Q: What does RS-DDH give for Sc2InGaO6 (space group P-3m1, trigonal) (-1% uniaxial strain parallel to [0001])?
A: The calculated smallest direct gap is 4.128 eV.